DFT results

Crystal; Space group; System; Method; Density of states within about 0.2 eV of the Fermi level [states/eV per atom]
CaY₃; No. 187; (112̄0) face, 7.2 Å slab; TM; 2.022